We ran PBE0-D3(BJ)//ωB97X-D3(BJ) on the (MeCp)Rh(chd) + PH3 gas-phase protolysis to Rh(PH2)(chd) + MeCpH (MeCpH: 1-methylcyclopentadiene, chd: 1,3-cyclohexadiene) (remark: the same calculation in ωB97M-V missed its lab check on transition metals' reaction enthalpies) and found that its ΔrH(298 K) is 163.6 kJ/mol.